First-principles data

formula; symmetry; case; functional; remark; result; experiment
TiRu2Cu; P4/mmm; (110) surface, 8.7 Å film; PBEsol; -; density of states within about 0.2 eV of the Fermi level 1.148 states/eV per atom; -
YScSi2O7; C2; Sb_Si defect, site fraction 1/6; PBEsol; -; "net spin moment of the cell 1 μB; largest spin moment on one atom 0.213 μB"; -
TiAl; P-6m2; (11-20) surface, 7.1 Å film; PBE; doubtful: it includes the strain energy of another functional's geometry; surface energy 1.5 J/m2; -
WMoSSe3; P3m1; In_Mo defect, site fraction 1/4; PET-OMat-S+D3(BJ) (machine-learned potential); -; substitution energy 4.0 eV; -
NiCu2 (001); I4/mmm; film 15.8 angstroms in thickness; PBE; doubtful: it includes the strain energy of another functional's geometry; surface energy 1.5 J/m2; -
Mg2GeSiN4; P21; C substituting for N (site 4 of 4), 1 in 16; PBEsol; -; "net spin moment of the cell 0.999 μB; largest spin moment on one atom 0.342 μB"; -
TeO3; Pnma; (100) surface, 5.3 Å film; PBE; -; "mean distance to the nearest neighbour 1.867 Å; distance between the film's outermost nuclei 5.392 Å; shortest distance between two atoms 1.785 Å"; -
ZnAl2P2I2; -; freestanding sheet; optB88-vdW; -; calculated band gap 1.7 eV; -
hexagonal close-packed Al; -; In_Al defect, site fraction 1/48; r²SCAN; -; substitution energy 0.9 eV; -
Li2CdZnP2; R3m; -; PBE; -; "lattice constant a 4.202 Å; lattice constant c 20.65 Å"; -
Ge4P2BrCl; -; Se_Cl defect in a sheet, site fraction 1/4; MACE-MPA-0 (machine-learned potential); -; substitution energy 0.8 eV; -
EuB6; Pm-3m; Sr_Eu defect, site fraction 1/4; MACE-MPA-0 (machine-learned potential); -; substitution energy 0.2 eV; -
Mg3Cd3S3Te2Se; P31m; -; PBE; -; "lattice constant a 7.514 Å; lattice constant c 7.024 Å"; -
ordered Sb2Se0.5Te2.5; P2/m; freestanding sheet, 1L nanosheet; r2SCAN+D3(BJ); -; electron affinity 4.3 eV; -
zinc-blende GaAs; F-43m; (110) surface, 10.2 Å film; GLLB-SC; -; calculated band gap 1.5 eV; bulk GaAs (zincblende, F-43m): band gap 1.4 eV
CdSiH6; R-3; Ga_Si defect, site fraction 1/4; PBE; -; density of states within about 0.4 eV of the Fermi level 0.106 states/eV per atom; -